optB88-vdW//r2SCAN+rVV10 run on methylated amorphous SiO₂ with 2.8 Si-CH₃/nm² and 1.4 OH/nm² (model of SiOCH), reaction Ru(tmm)(CO)3 → Ru(tmm)(CO)2* + CO (Ru(tmm)(CO)3 = tricarbonyl(trimethylenemethane)ruthenium) at a full inhibitor layer of benzoic acid (bound by PhCOOH + OH* → C7H5O2* + H2O; 0.7 per nm²), in-plane cell area 1.45 nm² (remark: not checked against measurements; one patch of a glass that a learned potential made; the slab may have a lower form) finished: ΔE‡ relative to the separated reactants = 0.81 eV, reaction barrier from the adsorbed state = 1.61 eV, ETS(inhibited) − ETS(uninhibited), each at its best site = -0.13 eV, adsorbed-product state energy with respect to the isolated reactants = 0.42 eV, reaction energy from the separated reactants to the separated products = 0.88 eV